[DFT (r2SCAN)] amorphous Ga-Zn oxide (Ga:Zn = 1:2), Ga atom (bonded to 4 O; 3.99 Å from the defect) at interstitial H (charge +1; as a hydroxyl; nearest metals Zn at 2.2 Å, Ga at 2.5 Å, Zn at 2.5 Å, Zn at 2.9 Å and Ga at 3.0 Å) (remark: not checked against measurements; a learned potential made the glass; without the cell's charged background, about 0.2 eV higher per unit of positive charge; with the core hole its sign may differ): initial-state Ga 1s binding energy relative to the average for gallium in the defect-free film = -0.29 eV, initial-state contribution to the Ga 1s binding energy shift, referenced to the same atom with no defect present = 0.02 eV
[DFT (r2SCAN)] amorphous 1:2:1 indium-gallium-zinc oxide, Ga atom (bonded to 4 O; to 5 O without the defect; 3.45 Å from the defect) at interstitial H (charge -1; as a hydroxyl; nearest metals Zn at 2.3 Å, Zn at 2.4 Å, Ga at 2.6 Å, Zn at 2.8 Å and Ga at 3.1 Å) (remark: not checked against measurements; a learned potential made the glass; metals trap two of the electrons, and in HSE06 such forms are almost never as stable as charge +1; without the cell's charged background, about 0.2 eV higher per unit of positive charge; with the core hole its sign may differ): initial-state Ga 1s binding energy relative to the average for gallium in the defect-free film = -0.24 eV, initial-state contribution to the Ga 1s binding energy shift, referenced to the same atom with no defect present = -0.20 eV
[DFT (r2SCAN)] amorphous Ga-Zn oxide (Ga:Zn = 1:1), Ga atom (bonded to 4 O; 3.08 Å from the defect) at an O vacancy holding two H (charge 0; as two H on metals; the missing O was bonded to 2 Ga and 1 Zn; nearest metals Ga at 1.7 Å, Ga at 2.9 Å, Ga at 3.1 Å, Zn at 3.6 Å and Ga at 3.7 Å) (remark: not checked against measurements; a learned potential made the glass; includes a lasting rearrangement of the glass; with the core hole its sign may differ): initial-state Ga 1s binding energy relative to the average for gallium in the defect-free film = 0.44 eV, initial-state contribution to the Ga 1s binding energy shift, referenced to the same atom with no defect present = 0.32 eV
[DFT (r2SCAN)] non-crystalline Ga-Zn oxide of metal composition Ga:Zn = 5:1, Ga atom (bonded to 4 O; 2.33 Å from the defect) at interstitial H (charge -1; as H on metal; nearest metals Ga at 1.6 Å, Ga at 2.3 Å, Ga at 2.8 Å, Ga at 2.9 Å and Zn at 3.0 Å) (remark: not checked against measurements; a learned potential made the glass; usually not the lowest form at this charge; without the cell's charged background, about 0.2 eV higher per unit of positive charge; with the core hole its sign may differ): initial-state Ga 1s binding energy relative to the average for gallium in the defect-free film = -0.03 eV, initial-state contribution to the Ga 1s binding energy shift, referenced to the same atom with no defect present = -0.10 eV
[DFT (r2SCAN)] non-crystalline In-Ga oxide of metal composition In:Ga = 1:5, Ga atom (bonded to 4 O; 3.15 Å from the defect) at interstitial H (charge +1; as a hydroxyl; nearest metals Ga at 2.4 Å, Ga at 2.5 Å, Ga at 2.6 Å, In at 2.8 Å and Ga at 2.8 Å) (remark: not checked against measurements; a learned potential made the glass; without the cell's charged background, about 0.2 eV higher per unit of positive charge; with the core hole its sign may differ): initial-state Ga 1s binding energy relative to the average for gallium in the defect-free film = -0.17 eV, initial-state contribution to the Ga 1s binding energy shift, referenced to the same atom with no defect present = 0.10 eV
[DFT (r2SCAN)] amorphous 1:4:1 indium-gallium-zinc oxide, Ga atom (bonded to 4 O; 3.45 Å from the defect) at an O vacancy holding one H (charge +1; as H on metal; the missing O was bonded to 1 In and 2 Ga; nearest metals Ga at 1.8 Å, Ga at 1.9 Å, In at 2.4 Å, Ga at 3.2 Å and Ga at 3.5 Å) (remark: not checked against measurements; a learned potential made the glass; without the cell's charged background, about 0.2 eV higher per unit of positive charge; with the core hole its sign may differ): initial-state Ga 1s binding energy relative to the average for gallium in the defect-free film = 0.25 eV, initial-state contribution to the Ga 1s binding energy shift, referenced to the same atom with no defect present = 0.00 eV
[DFT (r2SCAN)] amorphous 3:2:1 indium-gallium-zinc oxide, Ga atom (bonded to 5 O; 3.20 Å from the defect) at interstitial H (charge -1; as H on metal; nearest metals In at 1.9 Å, In at 2.2 Å, In at 2.7 Å, In at 2.8 Å and Ga at 2.9 Å) (remark: not checked against measurements; a learned potential made the glass; usually not the lowest form at this charge; without the cell's charged background, about 0.2 eV higher per unit of positive charge; with the core hole its sign may differ): initial-state Ga 1s binding energy relative to the average for gallium in the defect-free film = -0.20 eV, initial-state contribution to the Ga 1s binding energy shift, referenced to the same atom with no defect present = -0.09 eV
[DFT (r2SCAN)] amorphous 2:3:1 indium-gallium-zinc oxide, Ga atom (bonded to 4 O; 2.97 Å from the defect) at interstitial H (charge -1; as H on metal; nearest metals In at 1.9 Å, In at 1.9 Å, In at 2.8 Å, Ga at 3.0 Å and Ga at 3.1 Å) (remark: not checked against measurements; a learned potential made the glass; usually not the lowest form at this charge; includes a lasting rearrangement of the glass; without the cell's charged background, about 0.2 eV higher per unit of positive charge; with the core hole its sign may differ): initial-state Ga 1s binding energy relative to the average for gallium in the defect-free film = 0.01 eV, initial-state contribution to the Ga 1s binding energy shift, referenced to the same atom with no defect present = 0.02 eV
[DFT (r2SCAN)] amorphous 2:1:1 indium-gallium-zinc oxide, Ga atom (with a share of the trapped electrons; neighbours O at 1.99, 2.05, 2.06 and 2.18 Å; nearest metal Ga at 2.64 Å; 1.58 Å from the defect) at an O vacancy with one H 2.1 Å away (charge -1; as H on metal; the missing O was bonded to 2 Ga and 1 Zn; the metals nearest to the vacant site are Ga at 1.6 Å, Zn at 1.9 Å, Ga at 1.9 Å, Ga at 2.7 Å and Zn at 3.4 Å) (remark: not checked against measurements; a learned potential made the glass; it may ionize in a larger cell; metals trap two of the electrons, and in HSE06 such forms are almost never as stable as charge +1; without the cell's charged background, about 0.2 eV higher per unit of positive charge; with the core hole its sign may differ): initial-state Ga 1s binding energy relative to the average for gallium in the defect-free film = 0.36 eV, initial-state contribution to the Ga 1s binding energy shift, referenced to the same atom with no defect present = 0.10 eV
[DFT (r2SCAN)] non-crystalline In-Ga oxide of metal composition In:Ga = 2:1, Ga atom (neighbours O at 1.83, 1.86, 1.87 and 1.89 Å; nearest metal Ga at 3.07 Å; 1.77 Å from the defect) at an O vacancy (charge +2; the missing O was bonded to 3 In and 1 Ga; nearest metals Ga at 1.8 Å, In at 2.1 Å, In at 2.1 Å, In at 2.6 Å and Ga at 3.8 Å) (remark: not checked against measurements; a learned potential made the glass; includes a lasting rearrangement of the glass; without the cell's charged background, about 0.2 eV higher per unit of positive charge; with the core hole its sign may differ): initial-state Ga 1s binding energy relative to the average for gallium in the defect-free film = 0.02 eV, initial-state contribution to the Ga 1s binding energy shift, referenced to the same atom with no defect present = -0.38 eV
[DFT (r2SCAN)] amorphous In-Ga oxide (In:Ga = 1:2), Ga atom (bonded to 5 O; 2.87 Å from the defect) at an O vacancy holding one H (charge +1; as H on metal; the missing O was bonded to 3 Ga; nearest metals Ga at 1.9 Å, Ga at 2.3 Å, Ga at 2.7 Å, Ga at 2.9 Å and Ga at 2.9 Å) (remark: not checked against measurements; a learned potential made the glass; without the cell's charged background, about 0.2 eV higher per unit of positive charge; with the core hole its sign may differ): initial-state Ga 1s binding energy relative to the average for gallium in the defect-free film = 0.28 eV, initial-state contribution to the Ga 1s binding energy shift, referenced to the same atom with no defect present = -0.01 eV
[DFT (r2SCAN)] amorphous form of Ga₂O₃, Ga atom (bonded to 4 O; 3.16 Å from the defect) at an O vacancy holding one H (charge +1; as H on metal; the missing O was bonded to 3 Ga; nearest metals Ga at 1.9 Å, Ga at 1.9 Å, Ga at 2.2 Å, Ga at 3.2 Å and Ga at 3.4 Å) (remark: not checked against measurements; a learned potential made the glass; without the cell's charged background, about 0.2 eV higher per unit of positive charge; with the core hole its sign may differ): initial-state Ga 1s binding energy relative to the average for gallium in the defect-free film = 0.03 eV, initial-state contribution to the Ga 1s binding energy shift, referenced to the same atom with no defect present = 0.08 eV
[DFT (r2SCAN)] amorphous 3:1:1 indium-gallium-zinc oxide, Ga atom (bonded to 4 O; 2.55 Å from the defect) at interstitial H (charge -1; as a hydroxyl; nearest metals Ga at 2.5 Å, In at 2.6 Å, In at 2.6 Å, Ga at 2.6 Å and In at 3.1 Å) (remark: not checked against measurements; a learned potential made the glass; metals trap two of the electrons, and in HSE06 such forms are almost never as stable as charge +1; without the cell's charged background, about 0.2 eV higher per unit of positive charge; with the core hole its sign may differ): initial-state Ga 1s binding energy relative to the average for gallium in the defect-free film = 0.68 eV, initial-state contribution to the Ga 1s binding energy shift, referenced to the same atom with no defect present = 0.28 eV
[DFT (r2SCAN)] amorphous 4:2:3 indium-gallium-zinc oxide, Ga atom (bonded to 4 O; 3.26 Å from the defect) at an O vacancy with one H 2.8 Å away (charge -1; as H on metal; the missing O was bonded to 3 In; the metals nearest to the vacant site are In at 1.9 Å, In at 2.0 Å, In at 2.5 Å, In at 3.1 Å and In at 3.2 Å) (remark: not checked against measurements; a learned potential made the glass; metals trap two of the electrons, and in HSE06 such forms are almost never as stable as charge +1; without the cell's charged background, about 0.2 eV higher per unit of positive charge; with the core hole its sign may differ): initial-state Ga 1s binding energy relative to the average for gallium in the defect-free film = 0.16 eV, initial-state contribution to the Ga 1s binding energy shift, referenced to the same atom with no defect present = -0.14 eV
[DFT (r2SCAN)] a-InGaZnO₄ at a low density of 5.24 g/cm³, Ga atom (with a share of the trapped electrons; neighbours O at 1.90, 1.91 and 1.96 Å; nearest metal Zn at 2.47 Å; 1.47 Å from the defect) at an O vacancy holding one H (charge -1; as H on metal; the missing O was bonded to 1 In, 1 Ga and 1 Zn; nearest metals Ga at 1.5 Å, Zn at 1.7 Å, In at 2.3 Å, Zn at 3.0 Å and Zn at 3.3 Å) (remark: not checked against measurements; a learned potential made the glass; it may ionize in a larger cell; metals trap two of the electrons, and in HSE06 such forms are almost never as stable as charge +1; without the cell's charged background, about 0.2 eV higher per unit of positive charge; with the core hole its sign may differ): initial-state Ga 1s binding energy relative to the average for gallium in the defect-free film = -0.08 eV, initial-state contribution to the Ga 1s binding energy shift, referenced to the same atom with no defect present = -0.17 eV